Formula	Symmetry	Method	Result	experiment
LuPt	Pm-3m	PBE	formation energy per atom -1.23 eV/atom	LuPt (Pnma): formation enthalpy = -236.8 kJ/mol (298 K, high temperature calorimetry)
LiGdSiTe4	Pnma	r2SCAN	calculated Eg (direct) 1.04 eV	-